Calculated properties

1. ZrMgAs2 (P-3m1): DFT (r2SCAN) ρ 5.28 g/cc, energy of cohesion 4.29 eV atom⁻¹, D(E_F) 0.218 per eV per atom
2. Na2Ni3O7 (P-1): DFT (PBEsol) ρ 4.26 g/cc, energy relative to competing phases -11 meV/atom
3. Bi3SBr7 (P3m1): r2SCAN+D4 ρ 5.41 g/cc, energy relative to competing phases 14 meV/atom
4. Hf2LuN2 (R-3m): DFT (r2SCAN) ρ 12.78 g/cc, energy relative to competing phases 26 meV/atom, energy of cohesion 6.96 eV atom⁻¹, D(E_F) 0.39 per eV per atom
5. Cs2Hf11TaTe8 (Cmmm): r2SCAN+rVV10 ρ 8.96 g/cc, energy relative to competing phases 6 meV/atom, energy of cohesion 5.44 eV atom⁻¹, D(E_F) 0.48 per eV per atom
6. BaTi8NbGa26AlO5 (Amm2): DFT (r2SCAN) ρ 6.57 g/cc, energy relative to competing phases 109 meV/atom, energy of cohesion 4.12 eV atom⁻¹, D(E_F) 0.25 per eV per atom
7. bismuth(III) oxide (P23): DFT (r2SCAN) ρ 8.66 g/cc, energy of cohesion 3.85 eV atom⁻¹; vs lab value: Bi2O3 (P21/c): cohesive energy = 1735.6 kJ/mol (298 K, standard enthalpy of atomisation); Bi2O3 (α (bismite), P21/c): density = 9.371 g/cm³ (X-ray)
8. Sc2Sr2O5 (C2/m): DFT (r2SCAN) ρ 4.32 g/cc, energy relative to competing phases 92 meV/atom, energy of cohesion 6.27 eV atom⁻¹
9. Cu8P2S5 (Pmn21): DFT (r2SCAN) ρ 5.27 g/cc, energy relative to competing phases 71 meV/atom, energy of cohesion 3.71 eV atom⁻¹
10. Al2OsRu2Ti (P-3m1): DFT (r2SCAN) ρ 9.95 g/cc, energy relative to competing phases 19 meV/atom, energy of cohesion 6.16 eV atom⁻¹, D(E_F) 0.70 per eV per atom
11. Ga5In3Zn8O20 (R3m): DFT (r2SCAN) ρ 6.13 g/cc, energy relative to competing phases 40 meV/atom, energy of cohesion 4.32 eV atom⁻¹
12. ordered In0.5Al0.5S (C2/c): DFT (r2SCAN) ρ 3.36 g/cc, energy relative to competing phases 67 meV/atom, energy of cohesion 3.92 eV atom⁻¹